Simulation summary

formula & space group & theory & result \\
\hline
Sr2Ag5Zn12 & R-3m, no. 166 & r²SCAN & 4d orbital population per Ag atom (occupied states) 9.9; mean energy of the filled silver 4d states measured from the Fermi level -5.27 eV; 3d orbital population per Zn atom (occupied states) 10; mean energy of the filled zinc 3d states measured from the Fermi level -7.53 eV \\
zirconium tin carbide MAX phase & - & r²SCAN & 4d orbital population per Zr atom (occupied states) 3.0; mean energy of the filled zirconium 4d states measured from the Fermi level -2.83 eV; 5s orbital population per Sn atom (occupied states) 1.4; mean energy of the filled tin 5s states measured from the Fermi level -7.66 eV; 5p orbital population per Sn atom (occupied states) 2.8; mean energy of the filled tin 5p states measured from the Fermi level -2.99 eV \\